First-principles data

When CsSbSe2 [C2/c] is calculated with G0W0 from r2SCAN (with r2SCAN's spin-orbit coupling added), the calculated least direct gap by G0W0 with spin-orbit coupling is 2.72 eV and the calculated excess of the least direct gap over the band gap by G0W0 with spin-orbit coupling is 0.00 eV.
When SrAuSF [Cmme] is calculated with G0W0 from r2SCAN (with r2SCAN's spin-orbit coupling added), the calculated least direct gap by G0W0 with spin-orbit coupling is 2.13 eV and the calculated excess of the least direct gap over the band gap by G0W0 with spin-orbit coupling is 0.08 eV.